First-principles data

monoclinic zirconia in P2₁/c, monoclinic, O monovacancy (VO), most stable geometry for each charge state / DD-r2SCAN (remark: not checked against measurements) / (2+/+) charge transition level above the VBM: 3.98 eV / pressure derivative of the (+2/+1) level position above the valence-band maximum: -8 meV/GPa / pressure dependence of the (+2/+1) level depth below EC, d(EC − ET)/dP: 10 meV/GPa
non-crystalline InGaZnO₄ formed by cooling at 3 kelvin per picosecond, Ga atom (bonded to 4 O; 3.03 Å from the defect) at interstitial H (charge +1; as a hydroxyl; nearest metals Ga at 2.3 Å, Ga at 2.4 Å, In at 2.6 Å, Ga at 3.0 Å and Ga at 3.0 Å) / r²SCAN (remark: such values missed their lab check; a learned potential made the glass) / gallium-71 quadrupolar coupling C_Q: -11.9 MHz / EFG tensor asymmetry: 0.58
Si0.5Ge0.5(100)-(2×1), with one H on each dimer atom, reaction Ge-H* + SiHCl3 → Ge-Cl* + SiH2Cl2, 1.22 nm² cell, gas at 10 Pa / transition-state theory on HSE06-D3(BJ)//r2SCAN+rVV10 (remark: r2SCAN+rVV10 missed its lab check on sticking probabilities; one random arrangement of the alloy) / Ea(from adsorbed state, 250 °C) in the Arrhenius rate law: 1.40 eV / log10 of the rate constant from the adsorbed state in s⁻¹ at 250 °C: -1.1 / log10(k_−1/s⁻¹) for the reverse step at 250 °C: 0.9 / base-10 logarithm of the reactive sticking coefficient, 250 °C: -13.4
amorphous In-Ga-Zn oxide (In:Ga:Zn = 1:4:1), In atom (neighbours O at 2.09, 2.09, 2.12, 2.21 and 2.30 Å; nearest metal Ga at 3.11 Å; 4.92 Å from the defect) at an O vacancy (charge +1; the missing O was bonded to 3 Ga and 1 Zn; nearest metals Ga at 1.7 Å, Ga at 2.0 Å, Ga at 2.4 Å, Zn at 2.6 Å and Ga at 3.6 Å) / HSE06 on r2SCAN geometries (remark: not checked against measurements; a learned potential made the glass; this method's Ga and In couplings were 30 to 70% too small in two measured radicals; the isotropic part lacks core polarization; this form is never the stable one in HSE06) / ¹¹⁵In hyperfine tensor average (Axx + Ayy + Azz)/3: 123 MHz / ¹¹⁵In hyperfine coupling tensor principal component (smallest in magnitude): 121 MHz / ¹¹⁵In hyperfine interaction along the principal axis of second-strongest coupling: 121 MHz / strongest principal hyperfine coupling to the indium-115 nucleus: 128 MHz
sinoite (disilicon dinitride oxide), O-site H (HO) / r2SCAN with HSE06 band edges (remark: the carriers may be the host's own; such peaks were too low in GaN; this method missed its lab check on levels) / PL peak position for radiative hole capture by the -1 charge state: 1.80 eV
gaseous NH3, name: ammonia / ωB97X-D3(BJ) / nitrogen–hydrogen distance (centre to ligand): 1.013 Å / H-N-H bond angle: 107 degrees
aniline adsorbed on hydroxylated wurtzite ZnO(10-10), with 3.0 terminal OH, 3.0 bridging OH and 3.0 H2O per nm², molecular adsorbate, areal density 0.75 nm⁻² / r2SCAN+rVV10 / Bader net charge on the adsorbed molecule or its fragments: 0.06 e / adsorption-induced vacuum level shift: -0.05 eV
Ga-substituted rutile TiO₂ (8-f.u. supercell, 2 Ga_Ti, 1 oxygen vacancy), most stable configuration found, (110)-oriented film coherently strained on RuO₂, P1 symmetry, ideal rutile axes with a ≤ b / r2SCAN+rVV10 (remark: this method missed its lab check; for one orientation of the dopants; the cell is polar, so this may be a frozen ferroelectric's response; r2SCAN+rVV10 missed a lab check of how strain shifts anatase's soft mode; undoped rutile TiO2 comes out much too soft) / frequency of the soft mode polarized along a: 78 cm⁻¹ / soft-mode frequency ωs in the b direction: 78 cm⁻¹ / frequency of the soft mode polarized along c: 113 cm⁻¹ / ratio of the soft-mode dielectric strength to the ionic permittivity along a: 0.16 / b-axis soft-mode contribution normalized to the b-axis ionic dielectric constant: 0.34 / fractional soft-mode contribution to ε_ion along c: 0.33